Computed values

crystal	space group	method	remark	total energy with respect to the face-centered cubic phase [meV per atom]
Xe	Im-3m	LDA (VWN)	doubtful: it includes the strain energy of another functional's geometry	3.41